amorphous InGaZnO<sub>4</sub> generated with a cooling rate of 270 K/ps, Ga atom (bonded to 4 O at 1.83 to 1.90 Å), defect-free, melt-quenched sample 5 / HSE06 on r2SCAN geometries (remark: such values missed their lab check; a learned potential made the glass) / ⁷¹Ga C_Q 22.4 MHz
the gas-phase dissociative electron attachment e⁻ + Fe(PF3)2 → Fe(PF3) + PF3⁻ / ωB97M-V//ωB97X-D3(BJ) (remark: not checked against measurements; a ground state's spin is unsure) / reaction threshold energy from thermochemistry at 0 K 1.42 eV